First-principles data

N on O's site near the interface of amorphous Al2O3 on ZnO(11-20), 2.3 angstroms inside the ZnO from interface 1 by DFT (r2SCAN) (remark: one site in one model; one charge is only metastable; the same calculation in HSE06 missed its lab check) -> E(+3/+2) − E_V, with E_V of ZnO -0.28 eV, E(+1/0) − E_V, with E_V of ZnO -0.10 eV